Calculated properties

Al3Zr in I4/mmm, 0.2 at.% excess Al, D023 structure / RPBE + dilute-defect thermodynamics (remark: the same calculation in r2SCAN missed its lab check on diffusion in compounds) / effective activation energy at 300 °C of diffusion by the Al vacancy, formation plus migration (along c) 2.93 eV
monoclinic AlAu in P21/m, Au-rich by 0.2 at.%, β = 92° / RPBE + dilute-defect thermodynamics (remark: the same calculation in r2SCAN missed its lab check on diffusion in compounds) / effective activation energy at 300 °C of diffusion by the Al vacancy, formation plus migration (along b) 0.73 eV / effective activation energy at 300 °C of diffusion by the Au interstitial, formation plus migration (along b) 1.47 eV
orthorhombic AlZr in Cmcm, 0.2 at.% Zr-rich / RPBE + dilute-defect thermodynamics (remark: the same calculation in r2SCAN missed its lab check on diffusion in compounds; a lower path may exist) / effective activation energy at 300 °C of diffusion by the Al vacancy, formation plus migration (along b) 5.87 eV / effective activation energy at 300 °C of diffusion by the Al antisite-vacancy pair, formation plus migration (along b) 7.29 eV / effective activation energy at 300 °C of diffusion by the Zr antisite-vacancy pair, formation plus migration (along b) 3.17 eV / effective activation energy at 300 °C of diffusion by the divacancy, formation plus migration (along b) 6.02 eV
orthorhombic AlHf in Cmcm, 0.2 at.% Hf-rich / RPBE + dilute-defect thermodynamics (remark: the same calculation in r2SCAN missed its lab check on diffusion in compounds) / effective activation energy at 300 °C of diffusion by the Al vacancy, formation plus migration (along a) 3.00 eV / effective activation energy at 300 °C of diffusion by the Hf vacancy, formation plus migration (along a) 4.92 eV / effective activation energy at 300 °C of diffusion by the Hf antisite-vacancy pair, formation plus migration (along a) 2.46 eV / effective activation energy at 300 °C of diffusion by the Al interstitial, formation plus migration (along a) 3.89 eV / effective activation energy at 300 °C of diffusion by the Hf interstitial, formation plus migration (along a) 4.59 eV
tetragonal VAl3 in I4/mmm, off-stoichiometric, +0.2 at.% Al, Strukturbericht D0_22 / PBEsol + dilute-defect thermodynamics (remark: the same calculation in r2SCAN missed its lab check on diffusion in compounds) / effective activation energy at 300 °C of diffusion by the Al vacancy, formation plus migration (along c) 3.35 eV / effective activation energy at 300 °C of diffusion by the V antisite-vacancy pair, formation plus migration (along c) 6.20 eV